Computed values

Te-doped 2H-WSe2 (P63/mmc) with 1% of Se sites substituted (3.2×10²⁰ cm⁻³), neutral dopants periodically arranged in the layered bulk, cell fixed to the undoped r2SCAN+rVV10 one, spin-orbit interaction omitted | TASK on r2SCAN+rVV10 geometries (remark: the same calculation in HSE06 missed its lab check) | calculated doping-induced band gap change between the host-like band edges -0.009 eV
heavily doped GaAs (F-43m) with 3.12% substitution of Ga by Y ([Y] = 6.9×10²⁰ cm⁻³), neutral dopants on a regular lattice, r2SCAN cell of the dopant-free crystal, SOC off | TASK on r2SCAN geometries (remark: the same calculation in HSE06 missed its lab check) | calculated doping-induced band gap change between the host-like band edges 0.067 eV
bulk InP (F-43m) in which Al substitutes for 6.25% of the In (N_Al = 1.2×10²¹ cm⁻³), periodically arranged neutral impurities, cell dimensions from r2SCAN+rVV10 for the undoped crystal, no spin-orbit interaction | HSE06 on r2SCAN geometries (remark: this method missed its lab check) | calculated doping-induced band gap change between the host-like band edges 0.059 eV
heavily doped BAs (F-43m) with 1.56% substitution of As by Te ([Te] = 5.7×10²⁰ cm⁻³), neutral dopants on a regular lattice, r2SCAN cell of the dopant-free crystal, SOC off | r²SCAN (remark: the same calculation in HSE06 missed its lab check) | calculated doping-induced band gap change between the host-like band edges -0.030 eV
rutile GeO2 (P42/mnm) doped with Sn on 2.08% of the Ge sites (7.5×10²⁰ cm⁻³), neutral dopants on a regular lattice, r2SCAN cell of the dopant-free crystal, SOC off | TASK on r2SCAN geometries (remark: the same calculation in HSE06 missed its lab check) | calculated doping-induced band gap change between the host-like band edges 0.050 eV
P63mc ZnO containing 1.2×10²¹ cm⁻³ of As_Zn substitutional defects (2.78% of Zn sites), supercell with periodic neutral dopants, lattice constants from r2SCAN for the undoped host, m site, no spin-orbit | TASK on r2SCAN geometries (remark: the same calculation in HSE06 missed its lab check; another form is close in energy, and other methods may prefer it) | calculated doping-induced band gap change between the host-like band edges 0.160 eV
CdTe (F-43m) with Br on 3.12% of the Te sites (4.5×10²⁰ cm⁻³), periodic array of neutral dopants, at the undoped r2SCAN+rVV10 lattice, no spin-orbit coupling | LAK on r2SCAN geometries (remark: the same calculation in HSE06 missed its lab check) | calculated doping-induced band gap change between the host-like band edges -0.060 eV
Br-doped HfS2 (P3̅m1), 5.56% Br_S, 1.7×10²¹ cm⁻³, neutral dopants periodically arranged in the layered bulk, cell fixed to the undoped r2SCAN+rVV10 one, spin-orbit interaction omitted | HSE06 on r2SCAN+rVV10 geometries (remark: this method missed its lab check) | calculated doping-induced band gap change between the host-like band edges 0.067 eV
Si-doped MgZnO2 (Pmc2₁) with 3.12% of the Mg sites replaced by Si (6.6×10²⁰ cm⁻³), ordered alloy, periodic dopants in charge state q = 0, undoped lattice parameters from r2SCAN, w/o SOC | TASK on r2SCAN geometries (remark: the same calculation in HSE06 missed its lab check) | calculated doping-induced band gap change between the host-like band edges -0.182 eV
heavily doped ZnTe (F-43m) with 3.12% substitution of Te by P ([P] = 5.6×10²⁰ cm⁻³), periodically arranged neutral impurities, cell dimensions from r2SCAN+rVV10 for the undoped crystal, no spin-orbit interaction | TASK on r2SCAN geometries (remark: the same calculation in HSE06 missed its lab check) | calculated doping-induced band gap change between the host-like band edges -0.044 eV
Si (Fd-3m) with Be on 3.12% of the Si sites (1.5×10²¹ cm⁻³), periodic array of neutral dopants, at the undoped r2SCAN lattice, no spin-orbit coupling | r²SCAN (remark: the same calculation in HSE06 missed its lab check) | calculated doping-induced band gap change between the host-like band edges -0.142 eV
heavily doped InSb (F-43m) with 6.25% substitution of In by Ge ([Ge] = 9.0×10²⁰ cm⁻³), periodically arranged neutral impurities, cell dimensions from r2SCAN+rVV10 for the undoped crystal, no spin-orbit interaction | TASK on r2SCAN geometries (remark: the same calculation in HSE06 missed its lab check) | calculated doping-induced band gap change between the host-like band edges -0.313 eV
silicon (space group Fd-3m) with a substitutional zinc concentration of 1.5×10²¹ atoms/cm³ (3.12 at.%), neutral dopants on a regular lattice, r2SCAN cell of the dopant-free crystal, SOC off | LAK on r2SCAN geometries (remark: the same calculation in HSE06 missed its lab check) | calculated doping-induced band gap change between the host-like band edges -0.311 eV
hexagonal ZnO (P63mc) in which Ca substitutes for 1.39% of the Zn (dopant concentration 5.9×10²⁰ cm⁻³), neutral dopants on a regular lattice, r2SCAN cell of the dopant-free crystal, SOC off | LAK on r2SCAN geometries (remark: the same calculation in HSE06 missed its lab check) | calculated doping-induced band gap change between the host-like band edges 0.044 eV
bulk GaAs (F-43m) in which Sb substitutes for 6.25% of the As (N_Sb = 1.4×10²¹ cm⁻³), neutral dopants on a regular lattice, r2SCAN cell of the dopant-free crystal, SOC off | LAK on r2SCAN geometries (remark: the same calculation in HSE06 missed its lab check) | calculated doping-induced band gap change between the host-like band edges -0.016 eV
heavily doped CdTe (F-43m) with 1.56% substitution of Te by I ([I] = 2.3×10²⁰ cm⁻³), periodically arranged neutral impurities, cell dimensions from r2SCAN+rVV10 for the undoped crystal, no spin-orbit interaction | r²SCAN (remark: the same calculation in HSE06 missed its lab check) | calculated doping-induced band gap change between the host-like band edges -0.007 eV
α-Ga2O3 (R-3c) with Si on 3.12% of the Ga sites (1.3×10²¹ cm⁻³), periodic array of neutral dopants, at the undoped r2SCAN lattice, no spin-orbit coupling | TASK on r2SCAN geometries (remark: the same calculation in HSE06 missed its lab check) | calculated doping-induced band gap change between the host-like band edges -0.078 eV
beryllium-doped cubic BN (space group F-43m), 1.56% B-site substitution, 1.3×10²¹ cm⁻³, neutral dopants on a regular lattice, r2SCAN cell of the dopant-free crystal, SOC off | TASK on r2SCAN geometries (remark: the same calculation in HSE06 missed its lab check) | calculated doping-induced band gap change between the host-like band edges -0.033 eV